DFT results

Si vacancy near the interface of SiO$_2$ on the (11-20) face of 4H-SiC, in 4H-SiC, 5.3 Å from interface 1, site coordinated by 4 C; HSE06 (remark: one site in one model); total spin moment in charge state -3: 1 μB; nearest C–C spacing across the vacancy for q = -3: 3.33 Å; Hirshfeld spin population of the most spin-polarized atom, C, charge state -3: 0.55 μB
F at a regular Si–Si bond near the interface of SiO$_2$ on relaxed (unstrained) Si$_{0.25}$Ge$_{0.75}$(001), within Si$_{0.25}$Ge$_{0.75}$, 0.7 Å from interface no. 2; HSE06 (remark: one site in one model; the passivant doesn't stay bonded at the defect; the defect moves or rebonds away from this site); total spin moment in charge state -1: 0.00 μB; closest-neighbor bond length of the F atom, to Si, charge state -1: 1.658 Å; IAO atomic charge of F for the defect in charge state -1: -0.57 e